{"compound": "AsGaInSb", "space_group": "R3m", "system": "+3% isotropic strain within the (0001) plane", "method": "LDA", "strain normal to the (0001) plane [%]": -1.813}
{"compound": "CoFeSi4", "space_group": "R-3m", "method": "RPBE", "calculated band gap [eV]": 0.0}